Computed values

When a freestanding (0001)-oriented film of wurtzite GaN (P63mc, 7 cation layers thick) (2×2 cell, 3 OH⁻ on the positive face and 3 H⁺ on the negative face, 1 Y substituting Ga per 35 Å² cell, dopants in the outermost cation layer of the positive face) is calculated with r²SCAN+rVV10 (remark: not checked against measurements), the mean Δ bond vector, doped vs undoped, cation layer 1 from the positive end of the polarization is 0.61 Å, the mean Δ bond vector, doped vs undoped, cation layer 2 from the positive end of the polarization is 0.12 Å, the mean Δ bond vector, doped vs undoped, cation layer 3 from the positive end of the polarization is 0.04 Å, the mean Δ bond vector, doped vs undoped, cation layer 4 from the positive end of the polarization is 0.01 Å, the mean Δ bond vector, doped vs undoped, cation layer 5 from the positive end of the polarization is 0.00 Å and the mean Δ bond vector, doped vs undoped, cation layer 6 from the positive end of the polarization is 0.00 Å.
When MoI4 adsorbed on Si-terminated Mo3Si(110) precovered with 7.4 Cl per nm² (1.35 nm² cell) is calculated with RPBE//rev-vdW-DF2 (remark: the same calculation in rev-vdW-DF2 missed its lab check on clean surfaces; the layer rearranges into a higher form than its reference, and a lower one may exist), the ΔE_ads (negative for stable adsorption) is 0.60 eV.
We ran RPBE on rescaled r²SCAN geometries on an isolated 1.76 nm thick (0001) slab of niobium disilicide (#180) (8-atomic-layer-thick film) (remark: not checked against measurements) and found that its E − E_bulk per atom at 0 K is 0.222 eV per atom and its excess energy per unit nominal surface area at 0 K is 2.10 J/m².
When the surface reaction HI(ads) → H(ads) + I(ads) on tetragonal WSi2(112) (Si-terminated, O precoverage 14.5 nm⁻²) (surface cell area 1.24 nm²) is calculated with optB88-vdW//rev-vdW-DF2 (remark: not checked against measurements; the surface itself rearranges; the layer rearranges into a lower form than its reference; the layer has a lower arrangement that the search missed; may include a further rebuilding of the surface), the ΔE of reaction with adsorbates at infinite separation is -0.72 eV.
We ran G0W0@ωB97X-D3(BJ)//ωB97X-D3(BJ) on gaseous W(CO)4(NMe3) (name: tetracarbonyl(trimethylamine)tungsten) (remark: not checked against measurements) and found that its electron binding energy of occupied level 19, numbered downward from the highest with degenerate levels taken together is 17.7 eV, its electron binding energy of occupied level 20, numbered downward from the highest with degenerate levels taken together is 18.0 eV, its electron binding energy of occupied level 21, numbered downward from the highest with degenerate levels taken together is 18.6 eV, its electron binding energy of occupied level 22, numbered downward from the highest with degenerate levels taken together is 21.3 eV, its electron binding energy of occupied level 23, numbered downward from the highest with degenerate levels taken together is 24.3 eV and its electron binding energy of occupied level 24, numbered downward from the highest with degenerate levels taken together is 30.2 eV.
We ran r2SCAN on an O atom (bonded to 1 In and 2 Ga; 3.61 Å from the defect) at interstitial H (charge +1; as a hydroxyl; nearest metals Ga at 2.4 Å, Ga at 2.8 Å, Ga at 2.8 Å, Zn at 2.8 Å and Ga at 2.9 Å) in amorphous In-Ga-Zn oxide (In:Ga:Zn = 1:2:1) (remark: not checked against measurements; a learned potential made the glass; includes a lasting rearrangement of the glass; without the cell's charged background, about 0.2 eV higher per unit of positive charge; with the core hole its sign may differ) and found that its initial-state O 1s core-level binding energy shift relative to the O average in the defect-free film is 0.04 eV and its O 1s BE shift (initial state only, same atom, defective minus pristine) is 0.05 eV.
We ran DD-PBE0 on HSE06 geometries on Pt on Si's site next to Sn on Si's site in diamond cubic Si (Fd-3m) (charge -1, spin 1/2, about C1 symmetry, nucleus: Si with 4 Si at 2.36 Å, 5.9 Å from the atom with the most spin, mean of 2 alike) (remark: sensitive to the k-mesh) and found that its site spin magnetisation (Voronoi-cell integration) is 0.032 electrons.
When a substitutional magnesium impurity next to a substitutional sulfur impurity (Mg_C–S_C) in diamond (carbon) (charge +1, spin 1/2, about C3v symmetry, nucleus: C with 4 C at 1.47 to 1.57 Å, 1.47 Å from the atom with the most spin, mean of 6 alike) is calculated with HSE06, the ¹³C hyperfine A-tensor eigenvalue closest to zero is -7.35 MHz, the ¹³C hyperfine tensor eigenvalue with the second-largest absolute value is -8.78 MHz, the ¹³C hyperfine principal value A_zz (largest in magnitude) is -9.29 MHz and the core-polarization contribution to the ¹³C isotropic hyperfine coupling constant is 0.73 MHz.